Computed values

## stannite Cu2HgGeS4 (space group I-42m), O substituting for S, 1 in 16
DFT-HSE06 results
remark: doubtful: it includes the strain energy of another functional's geometry
substitution energy: -0.47 eV

## Co₄ZnGa₃ (space group P4/mmm), (110) face, 10.0 Å thick film
HISS results
work function: 4.69 eV

## Y₅InTe₄, film, in (001) orientation,, around 9 Å in thickness, indices relative to the ordered structure's axes
DFT-r2SCAN results
work function: 3.14 eV

## Co2Ge3O8 (space group C2/m), (100) surface, 4.8 Å film
PBEsol+DMFT results
largest lasting moment of a d shell in the paramagnet: 2.875 μB
largest instantaneous moment of a d shell: 2.897 μB

## Ti₁₀B₅CSi₄ (space group Pm)
DFT-HSE06 results
calculated band gap: 0.00 eV

## AuSnSb (space group P213)
DFT-HSE06 results
density of states within about 0.4 eV of the Fermi level: 0.283 states/eV per atom

## BaYB₁₂ (space group Fm-3m), neutral native Y interstitial, 56-atom supercell, referenced to the pure elements
MS0 results
remark: doubtful: it includes the strain energy of another functional's geometry
defect formation energy: 4.84 eV

## ZrAg₄ (space group Immm), (001) face, 21.8 Å thick film
DFT-PBEsol results
density of states within about 0.2 eV of the Fermi level: 0.457 states/eV per atom

## Ta₂NbGa₂ (space group P4/mbm), (100) face, 13.7 Å thick film
r2SCAN+SOC results
work function: 4.39 eV

## Sr₄IrPd (space group C2/c)
DFT-r2SCAN results
shortest distance between two atoms: 3.001 Å

## RbNaZnS2 (space group C2/c)
DFT-PBEsol results
hole mass (harmonic mean over directions): 0.880 m_e

## Mg3SnSTeSe2 (space group Cm)
optB86b-vdW results
onset of strong absorption (10 per μm): 1.877 eV
reflectance at 589 nm: 41.14 %
refractive index at 589 nm: 4.236
extinction coefficient at 589 nm: 1.171
refractive index at 193 nm: 1.817
extinction coefficient at 193 nm: 2.216

## Cs2VBr6 (space group Fm-3m), Se substituting for Br, 1 in 24
DFT-r2SCAN results
lattice constant a: 10.77 Å
mean distance from the doped site to its nearest neighbour: 2.173 Å
change in volume per atom: 0.432 %

## TaVCo (space group Ima2)
SOGGA11 results
energy of formation: -0.17 eV per atom

## Cu3Sn (space group P63/mmc), (10-10) surface, 14.3 Å film
DFT-HSE06 results
density of states within about 0.2 eV of the Fermi level: 0.278 states/eV per atom

## V3W6Cr2, (110) film, about 8 Å thick (on the ordered crystal's own axes), with Mo for the outermost Cr
DFT-PBEsol results
mean distance to the nearest neighbour: 2.539 Å
height between the outermost atoms: 7.726 Å
distance from a replaced site to the nearest atom of the rest of the film: 2.512 Å

## Ti₆In₆PN₂ (space group C2/m)
DFT-r2SCAN results
energy of formation: -0.82 eV per atom

## Co₃Ag (space group P-6m2), (11-20) face, 6.4 Å thick film
DFT-PBEsol results
surface energy: 1.93 J/m²

## Zr₂TeSe (space group Pmc2₁)
DFT-HSE06 results
remark: doubtful: the cell and its end members may not have kept one structure
energy of mixing from ZrTe and ZrSe in the Pnma structure: 53.20 meV/atom

## SnTe₅, film, in (100) orientation,, thickness ~11 Å, S replacing the outermost Te atoms
DFT-HSE06 results
density of states within about 0.2 eV of the Fermi level: 0.323 states/eV per atom

## HfNbN₂ (space group Pbcm)
DFT-r2SCAN results
volume: 11.1 Å³ per atom

## PuCl3 (space group P63/m), (0001) surface, 8.3 Å film
DFT-PBEsol results
largest spin moment on one atom: 4.678 μB

## Ga (space group Cmcm), (010) surface, 4.0 Å film
DFT-r2SCAN results
mean distance to the nearest neighbour: 2.787 Å
distance between the film's outermost nuclei: 2.042 Å
shortest distance between two atoms: 2.787 Å

## BaSr, (001) film, about 10 Å thick, with Eu for the outermost Sr
DFT-HSE06 results
calculated band gap: 0.00 eV

## GeTe (germanium monotelluride) (space group Fmmm)
r2SCAN+rVV10 results
lattice constant a: 5.950 Å
lattice constant b: 5.953 Å
lattice constant c: 12.13 Å
density: 6.192 g/cm³
mean distance to the nearest neighbour: 2.772 Å
mean distance from Ge to its 6 nearest neighbours: 2.970 Å
measured: GeTe (rhombohedral, R3m): density = 6.19 g/cm³

## W₃MoCr₂ (space group P4/mmm), (110) face, 8.6 Å thick film
r2SCAN+rVV10 results
surface energy: 3.71 J/m²

## Sc₄TiAs₅, film, in (100) orientation,, thickness ≈ 8 Å, indexed as {310} in the underlying cubic cell, Mg substituted for the outermost Sc
DFT-PBEsol results
mean distance to the nearest neighbour: 2.572 Å
height between the outermost atoms: 7.987 Å
distance from a replaced site to the nearest atom of the rest of the film: 2.646 Å

## Hg₂Zn₃Te₅ (space group Cm), neutral native Te interstitial, 30-atom supercell, referenced to the pure elements
DFT-r2SCAN results
defect formation energy: 1.96 eV

## Ir2Pt (space group Cmcm), (001) surface, 9.6 Å film
HSE12s results
calculated band gap: 0.00 eV

## TaNb₂WCo₈ (space group P3m1), Hf substituting for Nb (next to 12 Co, 1 Nb and 3 W), on 1 of 6 sublattice sites
r2SCAN+SOC results
remark: doubtful: it includes the strain energy of another functional's geometry
substitution energy: -0.39 eV

## YTaO₄ (yttrium tantalate) (space group I4₁/amd)
DFT-HSE06 results
calculated band gap: 6.08 eV
measured: YTaO4 (phase not stated): optical gap = 5.1 eV (undoped, absorption and luminescence spectra)

## NbRu3 (space group P63/mmc), (0001) surface, 6.5 Å film
rMS-RPBEl results
work function: 4.39 eV